Computed values

Within SOGGA11, AuAg8In3 in P3m1 (remark: doubtful) is found to have a DOS within ~0.4 eV of EF of 0.250 states/eV per atom. Within r2SCAN+rVV10, the Co_Ni⁰ defect (site 1 of 4) in Al6 Co1 Ir1 Ni4 in I4mm (24-atom cell) is found to have a DOS within ~0.4 eV of EF of 0.393 states/eV per atom, a spin polarization ratio near the Fermi energy of -4.10 %, a total spin magnetic moment of the cell of 3.238 μB and a highest spin moment of any atom of 0.936 μB. Within mBEEF, Ca4 La1 S1 Te7 Y3 in Cm (far pair) is found to have a DOS within ~0.4 eV of EF of 0.436 states/eV per atom. The Pt_Fe defect in D019 Fe3Ga (8.33% Pt) was studied in PBEsol, where its DOS within ~0.4 eV of EF equals 0.755 states/eV per atom, its spin polarization ratio near the Fermi energy equals -20.50 %, its total spin magnetic moment of the cell equals 24.56 μB and its highest spin moment of any atom equals 2.334 μB. Within HSE06, the Sr_i⁰ defect in Pt2 Sr1 Zr2 in I4/mmm (25-atom cell) (remark: doubtful: the average over energy may be far from the value at the Fermi level itself, and can even change the other way) is found to have a DOS within ~0.4 eV of EF of 0.469 states/eV per atom. Within r2SCAN+rVV10+SOC, the V_Al⁰ defect (site 3 of 3) in Al8 Co1 La2 in P4/mmm (33-atom cell) is found to have a DOS within ~0.4 eV of EF of 0.386 states/eV per atom. A neutral Cu vacancy in Hf2Cu2Ga in P4/mbm (30-atom cell) was studied in r2SCAN, where its DOS within ~0.4 eV of EF equals 0.584 states/eV per atom. Rh6Zn5B in Immm was studied in HISS, where its DOS within ~0.4 eV of EF equals 0.304 states/eV per atom. TaFeAs in Pnma was studied in MS1, where its DOS within ~0.4 eV of EF equals 0.447 states/eV per atom. Al5 Ga1 in P-3m1 was studied in MS2, where its DOS within ~0.4 eV of EF equals 0.404 states/eV per atom. hexagonal niobium diboride was studied in LDA, where its DOS within ~0.4 eV of EF equals 0.330 states/eV per atom. The Mn_Cr defect (next to 8 Cr) in Cr4 V3 in R-3 (1 in 16) was studied in LDA, where its DOS within ~0.4 eV of EF equals 0.803 states/eV per atom.